{"formula": "BaSrCu2Se2F2", "sg": "P4mm, #99", "case": "N at the Se position, site at 0 0 0.5, multiplicity 1, Wyckoff letter a", "xc": "r2SCAN with HSE06 band edges", "number of singly occupied orbitals in the +1 charge state": 0.00, "number of singly occupied orbitals in the 0 charge state": 1, "number of singly occupied orbitals in the -1 charge state": 0.00}
{"formula": "α-cristobalite GeO2", "sg": "P41212, #92", "case": "Li interstitial", "xc": "r2SCAN with HSE06 band edges", "remark": "further charges may be stable", "number of singly occupied orbitals in the +1 charge state": 0.00, "number of singly occupied orbitals in the 0 charge state": 1}
{"formula": "ordered Mg0.5Zn0.5Se", "sg": "Pna21, #33", "case": "Se-on-Zn antisite", "xc": "r2SCAN+rVV10 with HSE06 band edges", "number of singly occupied orbitals in the +2 charge state": 0.00, "number of singly occupied orbitals in the +1 charge state": 1, "number of singly occupied orbitals in the 0 charge state": 0.00, "number of singly occupied orbitals in the -2 charge state": 0.00}
{"formula": "scheelite-type BaWO4", "case": "Nb at the W position", "xc": "r2SCAN with HSE06 band edges", "number of singly occupied orbitals in the +2 charge state": 1, "number of singly occupied orbitals in the +1 charge state": 0.00, "number of singly occupied orbitals in the 0 charge state": 1, "number of singly occupied orbitals in the -1 charge state": 0.00}
{"formula": "La3CuSiS7", "sg": "P63", "case": "N on S's site, site 6c at 0.12 0.59 0.28", "xc": "r2SCAN with HSE06 band edges", "number of singly occupied orbitals in the +1 charge state": 0.00, "number of singly occupied orbitals in the 0 charge state": 1, "number of singly occupied orbitals in the -1 charge state": 0.00}
{"formula": "Cu2SiS3", "sg": "Cmc21", "case": "Si on S's site, site 4a at 0 0.34 0.84", "xc": "r2SCAN with HSE06 band edges", "remark": "further charges may be stable", "number of singly occupied orbitals in the 0 charge state": 0.00, "number of singly occupied orbitals in the -1 charge state": 1, "number of singly occupied orbitals in the -2 charge state": 0.00}
{"formula": "BaP3", "sg": "C2/m, #12", "case": "N at the P position, crystallographic position 8j, x/a = 0.08, y/b = 0.27, z/c = 0.71", "xc": "r2SCAN+rVV10 with HSE06 band edges", "number of singly occupied orbitals in the +1 charge state": 1, "number of singly occupied orbitals in the 0 charge state": 0.00}
{"formula": "ScInTe3", "sg": "Cmc21", "case": "In on Sc's site", "xc": "r2SCAN+rVV10 with HSE06 band edges", "number of singly occupied orbitals in the 0 charge state": 0.00, "number of singly occupied orbitals in the -1 charge state": 1}
{"formula": "Cd3TeS2", "sg": "Fdd2, #43", "case": "native Te interstitial", "xc": "r2SCAN+rVV10 with HSE06 band edges", "number of singly occupied orbitals in the +2 charge state": 0.00, "number of singly occupied orbitals in the +1 charge state": 1, "number of singly occupied orbitals in the 0 charge state": 0.00}
{"formula": "ordered CaSe0.2S0.8", "sg": "C2/m, #12", "case": "Mn at the Ca position, 4i site at (0.4, 0, 0.6)", "xc": "r2SCAN with HSE06 band edges", "number of singly occupied orbitals in the +2 charge state": 3, "number of singly occupied orbitals in the +1 charge state": 4, "number of singly occupied orbitals in the 0 charge state": 5}
{"formula": "C28H20Br2HgN8O2", "sg": "P-1, #2", "case": "F at the O position", "xc": "r2SCAN+rVV10 with HSE06 band edges", "remark": "further charges may be stable", "number of singly occupied orbitals in the +1 charge state": 0.00, "number of singly occupied orbitals in the 0 charge state": 1}
{"formula": "Li2Pt(IO3)6", "sg": "P3", "case": "interstitial Li", "xc": "r2SCAN with HSE06 band edges", "remark": "further charges may be stable", "number of singly occupied orbitals in the +1 charge state": 0.00, "number of singly occupied orbitals in the 0 charge state": 1}
{"formula": "chalcopyrite ZnGeAs2", "sg": "I-42d, #122", "case": "Ge-on-Zn antisite", "xc": "r2SCAN with HSE06 band edges", "number of singly occupied orbitals in the +2 charge state": 0.00, "number of singly occupied orbitals in the +1 charge state": 1, "number of singly occupied orbitals in the 0 charge state": 0.00}
{"formula": "Mg2GeSiN4", "sg": "Pmn21, #31", "case": "Sb at the Ge position", "xc": "r2SCAN with HSE06 band edges", "number of singly occupied orbitals in the +1 charge state": 0.00, "number of singly occupied orbitals in the 0 charge state": 1, "number of singly occupied orbitals in the -1 charge state": 0.00}
{"formula": "B6P", "sg": "R-3m, #166", "case": "B vacancy, Wyck. 18h, x/a = 0.1, y/b = 0.9, z/c = 0.38", "xc": "r2SCAN with HSE06 band edges", "number of singly occupied orbitals in the +2 charge state": 1, "number of singly occupied orbitals in the +1 charge state": 0.00, "number of singly occupied orbitals in the 0 charge state": 1, "number of singly occupied orbitals in the -1 charge state": 0.00, "number of singly occupied orbitals in the -2 charge state": 1}
{"formula": "La6WO12", "sg": "R-3, #148", "case": "Co at the W position", "xc": "r2SCAN with HSE06 band edges", "remark": "further charges may be stable", "number of singly occupied orbitals in the +2 charge state": 3, "number of singly occupied orbitals in the +1 charge state": 4, "number of singly occupied orbitals in the -1 charge state": 2, "number of singly occupied orbitals in the -3 charge state": 4, "number of singly occupied orbitals in the -4 charge state": 3}
{"formula": "SrCuScS3", "sg": "Cmcm, #63", "case": "Cu-on-Sc antisite", "xc": "r2SCAN with HSE06 band edges", "remark": "further charges may be stable", "number of singly occupied orbitals in the 0 charge state": 2, "number of singly occupied orbitals in the -1 charge state": 1, "number of singly occupied orbitals in the -2 charge state": 0.00}
{"formula": "bridgmanite (MgSiO3)", "case": "O vacancy, Wyckoff 8d, x = 0.2, y = 0.55, z = 0.7", "xc": "r2SCAN with HSE06 band edges", "number of singly occupied orbitals in the +2 charge state": 0.00, "number of singly occupied orbitals in the +1 charge state": 1, "number of singly occupied orbitals in the 0 charge state": 0.00, "number of singly occupied orbitals in the -1 charge state": 1, "number of singly occupied orbitals in the -2 charge state": 0.00}
{"formula": "chalcopyrite In0.5Ga0.5P", "sg": "I-42d, #122", "case": "P-on-In antisite", "xc": "r2SCAN with HSE06 band edges", "number of singly occupied orbitals in the +2 charge state": 0.00, "number of singly occupied orbitals in the +1 charge state": 1, "number of singly occupied orbitals in the 0 charge state": 0.00, "number of singly occupied orbitals in the -1 charge state": 1}
{"formula": "Sr3Al2P4", "sg": "C2/c, #15", "case": "La at the Sr position, on the 4e position, fractional coordinates 0, 0.1, 0.25", "xc": "r2SCAN with HSE06 band edges", "number of singly occupied orbitals in the +1 charge state": 0.00, "number of singly occupied orbitals in the 0 charge state": 1}
{"formula": "Na2PdO2", "sg": "Immm, #71", "case": "O vacancy", "xc": "r2SCAN with HSE06 band edges", "number of singly occupied orbitals in the 0 charge state": 0.00, "number of singly occupied orbitals in the -1 charge state": 1}
{"formula": "Cu2CdGeTe2S2", "sg": "C2, #5", "case": "H interstitial", "xc": "r2SCAN with HSE06 band edges", "number of singly occupied orbitals in the +1 charge state": 0.00, "number of singly occupied orbitals in the 0 charge state": 1}
{"formula": "GaS", "sg": "R-3m, #166", "case": "As at the S position", "xc": "r2SCAN+rVV10 with HSE06 band edges", "number of singly occupied orbitals in the 0 charge state": 1, "number of singly occupied orbitals in the -1 charge state": 0.00}
{"formula": "Ca2LaNbO6", "sg": "Pc", "case": "Mg on La's site", "xc": "r2SCAN with HSE06 band edges", "number of singly occupied orbitals in the +1 charge state": 0.00, "number of singly occupied orbitals in the 0 charge state": 1, "number of singly occupied orbitals in the -1 charge state": 0.00}
{"formula": "TiSiO4", "sg": "F-43m", "case": "Ti on Si's site", "xc": "r2SCAN with HSE06 band edges", "number of singly occupied orbitals in the 0 charge state": 0.00, "number of singly occupied orbitals in the -1 charge state": 1}
{"formula": "Ge2SiAs3", "sg": "C2/m, #12", "case": "Ge vacancy, 4i site at (0.26, 0, 0.7)", "xc": "r2SCAN+rVV10 with HSE06 band edges", "remark": "further charges may be stable", "number of singly occupied orbitals in the -1 charge state": 1}
{"formula": "Be2PN3", "sg": "Cmc21, #36", "case": "Li at the Be position", "xc": "r2SCAN with HSE06 band edges", "remark": "further charges may be stable", "number of singly occupied orbitals in the 0 charge state": 1, "number of singly occupied orbitals in the -1 charge state": 0.00}
{"formula": "ZnTi(BO3)2", "sg": "P21/c, #14", "case": "Ti-on-Zn antisite", "xc": "r2SCAN with HSE06 band edges", "remark": "further charges may be stable", "number of singly occupied orbitals in the +2 charge state": 0.00, "number of singly occupied orbitals in the +1 charge state": 1, "number of singly occupied orbitals in the 0 charge state": 2}
{"formula": "Te3SeO8", "sg": "P-1, #2", "case": "Cl at the O position, 2i site at (0.32, 0.36, 0.07)", "xc": "r2SCAN+rVV10 with HSE06 band edges", "remark": "further charges may be stable", "number of singly occupied orbitals in the +3 charge state": 0.00, "number of singly occupied orbitals in the +1 charge state": 0.00, "number of singly occupied orbitals in the 0 charge state": 1, "number of singly occupied orbitals in the -1 charge state": 0.00}
{"formula": "beta-Ba2TiO4", "case": "N at the O position, on the 4e position, fractional coordinates 0.28, 0.01, 0.57", "xc": "r2SCAN with HSE06 band edges", "remark": "further charges may be stable", "number of singly occupied orbitals in the +3 charge state": 0.00, "number of singly occupied orbitals in the +2 charge state": 1, "number of singly occupied orbitals in the +1 charge state": 0.00, "number of singly occupied orbitals in the 0 charge state": 1, "number of singly occupied orbitals in the -1 charge state": 0.00}
{"formula": "KCa4(BO3)3", "sg": "Ama2, #40", "case": "O vacancy, 4b position, fractional coordinates 0.25, 0.03, 0.59", "xc": "r2SCAN with HSE06 band edges", "remark": "further charges may be stable", "number of singly occupied orbitals in the +2 charge state": 0.00, "number of singly occupied orbitals in the 0 charge state": 0.00, "number of singly occupied orbitals in the -1 charge state": 1, "number of singly occupied orbitals in the -2 charge state": 0.00}
{"formula": "β-Ga2Se3", "sg": "Cc, #9", "case": "Br at the Se position, site at 0.13 0.41 0.36, multiplicity 4, Wyckoff letter a", "xc": "r2SCAN with HSE06 band edges", "number of singly occupied orbitals in the +1 charge state": 0.00, "number of singly occupied orbitals in the 0 charge state": 1, "number of singly occupied orbitals in the -1 charge state": 0.00}